DFT results

Cu2GaBSe4 (space group I-4, no. 82); r2SCAN; electrons per atom (filled shells, Cu 3d) 9.8; band centre from the valence band top (filled shells, Cu 3d) -1.95 eV; electrons per atom (filled shells, Ga 4s) 1.1; band centre from the valence band top (filled shells, Ga 4s) -7.98 eV; electrons per atom (filled shells, Ga 4p) 1.8; electrons per atom (filled shells, B 2p) 2.3
AcAg$_2$BS$_4$ (space group I222); r2SCAN; electron density of states mass 0.59 m_e; effective density of conduction states at 300 K 1.1e+19 per cm³; distance to the next conduction band 1.54 eV; hole mass 0.49 m_e; hole density of states mass 0.49 m_e; effective density of valence states at 300 K 8.7e+18 per cm³
C$_{10}$H$_{22}$O$_2$ (space group P2$_1$/c); r²SCAN + SOC; valence spin splitting 0.00 meV; valence spin splitting coefficient α 0.00 eV Å; conduction spin splitting 0.00 meV; conduction spin splitting coefficient α 0.00 eV Å
FeTa2S5 (space group Cmcm); r²SCAN+rVV10; log moment slope with log volume 0.61; hydrostatic bulk modulus 30.2 GPa
Cu$_3$LaO$_{12}$Pd$_4$ (space group Im$\bar{3}$); r2SCAN; nearest neighbours (Cu–O) 1.92 Å; nearest neighbours (Pd–O) 2.03 Å; nearest neighbours (La–O) 2.65 Å
GaO$_5$SrTe (space group C2/c); r2SCAN; electrons per atom (filled shells, Te 5p) 1.4; band centre from the Fermi level (filled shells, Te 5p) -7.49 eV; electrons per atom (filled shells, O 2p) 5.0; band centre from the Fermi level (filled shells, O 2p) -4.54 eV
BaCa$_2$Mg (space group I4/mmm); r2SCAN; mean Bader charge (Ba) 0.76 e; mean Bader charge (Ca) 0.30 e; mean Bader charge (Mg) -1.36 e
ErZnTl (space group P63/mmc); r2SCAN (remark: metallic, and in good metals electrons carry most of the heat); bulk over shear modulus 1.59; longitudinal sound speed 3.52 km/s; transverse sound speed 2.06 km/s; mean sound speed 2.28 km/s; Debye temperature 242 K; minimum lattice thermal conductivity 0.54 W/(m K)
C$_{17}$H$_{10}$F$_6$N$_2$NiOS$_2$ (space group P$\bar{1}$); r²SCAN+rVV10; nearest neighbours (C–S) 1.71 Å; nearest neighbours (N–Ni) 1.83 Å
Hf$_2$N$_6$NbZr$_3$ (space group C2/m); r2SCAN; resistivity times mean free path along worst axis 13.1 ×10⁻¹⁶ Ω m²
Ag$_3$Al$_4$ (space group R3m); r2SCAN; resistivity times mean free path along worst axis 13.2 ×10⁻¹⁶ Ω m²
LiAuBr4 (space group P21/c); r²SCAN+rVV10; hole mass (along b) 0.77 m_e; hole mass (at 11° from the normal to the bc plane) 1.8 m_e; hole mass (at 11° from c) 4.9 m_e
Al$_2$MgZn$_2$ (space group I4/mmm); r2SCAN; bulk modulus 73 GPa
AgGaY (space group Imm2); r2SCAN; states at the Fermi level per eV per atom of its element (Y 4d) 0.68; states at the Fermi level per eV per atom of its element (Ag 4d) 0.042; states at the Fermi level per eV per atom of its element (Ga 4s) 0.014; states at the Fermi level per eV per atom of its element (Ga 4p) 0.18
GaGdPd$_2$ (space group Pnma), 155Gd Mössbauer parameters; r2SCAN; isomer shift against a source in SmPd3 (Gd) 0.30 mm/s; quadrupole coupling (Gd) 3.37 mm/s; field gradient Vzz (Gd) 7.65 ×10²¹ V/m²; field gradient's asymmetry (Gd) 0.55
La$_2$O$_6$U (space group Immm); r²SCAN + SOC; valence spin splitting 0.00 meV; valence spin splitting coefficient α 0.00 eV Å; conduction spin splitting 0.00 meV; conduction spin splitting coefficient α 0.00 eV Å
Br$_2$Ga$_2$I$_6$Pd (space group C2/m); r²SCAN+rVV10; electrons per atom (filled shells, Pd 4d) 9.1; band centre from the valence band top (filled shells, Pd 4d) -1.78 eV; electrons per atom (filled shells, Ga 4s) 1.1; band centre from the valence band top (filled shells, Ga 4s) -6.91 eV; electrons per atom (filled shells, Ga 4p) 1.7; electrons per atom (filled shells, I 5p) 5.1
BaISbSr (space group R3m); HSE06; calculated band gap 1.79 eV
Ca$_2$CdSb$_2$ (space group Pnma); r²SCAN+rVV10 shifted to the HSE06 gap; calculated onset above band gap 0.55 eV; onset of direct absorption at 10 per μm 2.17 eV; direct absorption at 589 nm 7.3 per μm; efficiency of an ideal solar cell 0.5 μm thick by direct absorption 16.3 %
CoPt$_2$Rh (space group P4/mmm); r2SCAN; sizes of spin moments (with spin-orbit coupling, Co) 2.23 μB; sizes of spin moments (with spin-orbit coupling, Rh) 0.52 μB; sizes of spin moments (with spin-orbit coupling, Pt) 0.26 μB; net spin moment (with spin-orbit coupling) 3.11 μB per formula unit
CuIn$_2$La (space group I4/mmm); r2SCAN; bulk modulus 61 GPa
CaGePt (space group Pnma); r2SCAN; field gradient Vzz (Ca) 0.82 ×10²¹ V/m²; field gradient's asymmetry (Ca) 0.37; quadrupole coupling size (Ca) 0.809 MHz; highest NQR line (Ca) 0.171 MHz; field gradient Vzz (Ge) 8.61 ×10²¹ V/m²; field gradient's asymmetry (Ge) 0.02
Cu$_2$IO (space group I$\bar{4}$2d); r2SCAN; magnetisation 0.16 T; spin polarisation at Fermi level -100 %
FeKNbTe$_3$ (space group P2$_1$/m); r²SCAN+rVV10; nearest neighbours (Fe–Te) 2.63 Å; nearest neighbours (Nb–Te) 2.74 Å; nearest neighbours (K–Te) 3.41 Å